Formula & Space group & System & Theory & Remark & Result \\
\hline
VFeCoIn & F$\bar{4}$3m & - & r²SCAN & not the ground state; doubtful & magnetic moment per atom 0.64 μB per atom \\
Ca$_2$ScSe$_3$ & Immm & - & PET-OMAD-S (machine-learned potential) & - & ΔE$_f$ -1.88 eV/atom \\
ZrAuInSn & Pmmm & - & GGA-PBEsol & - & ΔE$_f$ -0.43 eV/atom \\
CsCl-type CoSi & Pm$\bar{3}$m & +1% axial strain along [001] at fixed cross-section & r²SCAN & - & lowest zone-center optical phonon frequency (negative if imaginary) 283.4 1/cm \\
WNbMoAl & P4mm & - & optB88-vdW & - & volume per atom 16.4 Å³ per atom \\
Ba2ZnGe & Amm2 & - & PBEsol+D3(BJ) & - & ΔE$_f$ -0.39 eV/atom \\
Sr$_3$Ga$_2$O$_6$ & I4/mmm & - & r2SCAN+rVV10 & - & volume per atom 13.5 Å³ per atom \\
Na$_3$TaSe$_2$S$_2$ & Fmm2 & - & GGA-PBEsol & - & theoretical E$_g$ 2.36 eV \\
GdTaSbO & P4/nmm & - & SevenNet-l3i5 (machine-learned potential) & - & ΔE$_f$ -1.41 eV/atom \\
KLa$_2$NbO$_6$ & C2/m & ε$_{biax}$ = +1% in the (001) plane & GGA-PBEsol & - & lowest zone-center optical phonon frequency (negative if imaginary) 89.32 1/cm \\
MgO & R$\bar{3}$m & - & GGA-PBEsol & - & ΔE relative to the B1 phase 59.87 meV per atom \\
MoP & P-6m2 & - & MS0 & - & density of electronic states g(E) within roughly 0.2 eV on either side of the Fermi level 0.367 states/eV per atom; average Fermi velocity 6.497 10⁵ m/s; isotropically averaged Drude plasma energy 5.534 eV; in-plane Drude plasma frequency 5.214 eV; c-axis Drude plasma frequency 6.125 eV; mean ρ$_0$ × λ over crystal directions 11.46 10⁻¹⁶ Ω m² \\